Simulation summary

With r2SCAN+rVV10, we obtain for 4H-SiC(0001), with one H on each top Si atom, after adsorbing 1.0 HCl per nm² (surface unit cell of 0.98 nm²) (remark: a rebuilt layer, which a real surface needn't reach; on the hexagonally stacked one of this polytype's two terraces) a total number of ruptured back bonds in the cell of 1.
Calculations on an O self-interstitial in indium gallium zinc oxide (P2/m, #10) (no cation disorder, lowest-energy defect geometry at each charge) with hybrid DFT (HSE06) (remark: not checked against measurements) yield a ΔE^f (q = 0, hydrostatic, ΔV/V0 = -1.5%) of 173 meV, a ΔE^f (q = 0, hydrostatic, ΔV/V0 = +1.5%) of -166 meV, a ΔE_form (-2% biaxial strain, (001) plane, q = 0) of 65 meV, a ΔE_form (+2% biaxial strain, (001) plane, q = 0) of -40 meV, a change in defect formation energy at -1% strain under uniaxial stress along [100], charge state 0 of 35 meV and a change in defect formation energy at +1% strain under uniaxial stress along [100], charge state 0 of -34 meV.
With RPBE//rev-vdW-DF2, we obtain for SiI2N(C(CH3)(NCH3))(CH3) adsorbed on Ni/Si-terminated NiSi(010) (axes b < a < c) (remark: the same calculation in rev-vdW-DF2 missed its lab check) a formation energy w.r.t. CH₄(g), NH₃(g), SiH₄(g), HI(g) and H₂(g) of 3.32 eV.
Calculations on O⁺ fragment ion production via e⁻ + MoO₂Cl(NH₂) → MoOCl(NH₂) + O⁺ + 2e⁻ in the gas phase with CCSD(T)//ωB97X-D3(BJ) (remark: not checked against measurements; a large triples correction; a ground state's spin is unsure) yield a thermodynamic threshold energy at 0 K of 20.07 eV.
With rev-vdW-DF2, we obtain for SiF₃/δ-Ni₂Si(100) (Ni-terminated, axes b < a < c) (remark: this method missed its lab check) a reaction energy to form it from the gases HF, SiH₄ and H₂ of -4.76 eV.
Calculations on the reaction GeH4(g) + H* → GeH3* + H2(g) (exchange with a surface group; the molecule's Ge atom gives one of its own H atoms to the leaving group, and takes the surface's) at a surface Si atom on Si₀.₇₅Ge₀.₂₅(001) 2×1, H-covered, strained to Si, −1.0% (surface cell area 2.36 nm²) with transition-state theory on ωB97M-V//r2SCAN+rVV10 (remark: not checked against measurements; a higher saddle may lie on the way; one random arrangement of the alloy; other bonds change too) yield a log10 of the reaction rate per free site in s⁻¹ from the gas at 1 Torr and 400 °C of -10.3, a log10 of the reaction rate per free site in s⁻¹ from the gas at 1 Torr and 600 °C of -6.8, a log10 of the reaction rate per free site in s⁻¹ from the gas at 1 Torr and 800 °C of -4.6, a log10 of the reaction rate per free site in s⁻¹ from the gas at 1 Torr and 1000 °C of -3.0, a log10[k(400 °C)/s⁻¹], starting from the adsorbed state of -2.9 and a log10[k(600 °C)/s⁻¹], starting from the adsorbed state of 0.9.
With HSE06 on r2SCAN geometries, we obtain for an O atom (bonded to 3 Ga; 2.85 Å from the defect) at an O vacancy (charge 0; the missing O was bonded to 1 In and 2 Ga; nearest metals Ga at 2.0 Å, In at 2.0 Å, Ga at 2.7 Å, Ga at 3.2 Å and In at 3.5 Å) in amorphous In-Ga oxide (In:Ga = 3:1) (remark: such values missed their lab check; a learned potential made the glass) an oxygen-17 quadrupolar coupling C_Q of 4.93 MHz.
With r2SCAN+rVV10, we obtain for the reaction Ga* + 3 F* + 2 HBr(g) → Ga vacancy + GaFBr2(g) + 2 HF(g) at a top Ga atom (originally bonded to 3 F and 2 O) on β-Ga₂O₃(010) slab with a fluorinated surface holding 11.6 F per nm² (surface unit cell of 1.37 nm²) (remark: this method missed its lab check on which materials etch; the surface is metastable, as it has a lower form) an energy of the overall reaction per atom removed of 3.89 eV.
Calculations on a surface O atom (bonded to Hf, and to Hf of the adsorbate; level with the adsorbate-free surface's top heavy atom) beside the adsorbed product of the step (O)2Hf(NEtMe)2* + H2O → (O)2Hf(NEtMe)(OH)* + HNEtMe (earlier: Hf(NEtMe)4 binds at O-H and loses NEtMe as HNEtMe, then the grafted group loses NEtMe as HNEtMe to another O-H) on hydroxylated monoclinic HfO2(-111), with 2.3 terminal OH and 2.3 bridging OH per nm² (coverage 0.76 per nm²) with PBEsol ΔSCF on r2SCAN+rVV10 geometries (remark: its lab check passed, but had no case like this; the product may have lower forms) yield an EB(O 1s) (adsorbate-free surface E_vac = 0, calibrated to one experimental line) of 534.76 eV and a binding energy offset of the oxygen 1s photoemission peak from the substrate's own peak of -0.59 eV.
Calculations on the reaction HCl* + O* → OH* + Cl* on Al/Sc-terminated Al₃Sc(111) with harmonic transition-state theory on optB88-vdW//rev-vdW-DF2 (remark: the same calculation in rev-vdW-DF2 missed its lab check on barriers) yield a base-10 logarithm of the per-site forward rate constant in s⁻¹ at 200 °C and unit coverages of 9.9, a base-10 logarithm of the per-site forward rate constant in s⁻¹ at 300 °C and unit coverages of 10.1, a base-10 logarithm of the per-site forward rate constant in s⁻¹ at 400 °C and unit coverages of 10.2 and a log10 of the site-normalized backward rate constant in s⁻¹ at unit coverages, 300 °C of 6.5.
With DFT (r2SCAN), we obtain for amorphous Ru37Ta37N26 (without spin) (remark: not checked against measurements; a learned potential made the glass; rough, from one cell) a bulk modulus of 230 GPa.
Calculations on the gas-phase dissociative ionization e⁻ + FeMe → Fe + CH3⁺ + 2 e⁻ with PBE0-D3(BJ)//ωB97X-D3(BJ) (remark: not checked against measurements) yield a thermodynamic threshold energy at 0 K of 11.92 eV.